Computed values

We ran r²SCAN on the 193Ir Mössbauer effect in Pt3Ir3Zr10 (space group P-62m, hexagonal) and found that its Ir Mössbauer shift δ (w.r.t. Ir metal) is 2.08 mm/s.
When defect chalcopyrite Ga2MnS4 is calculated with r²SCAN, the hole effective mass in the ab plane is 2.6 mₑ and the hole effective mass along the c axis is 2.4 mₑ.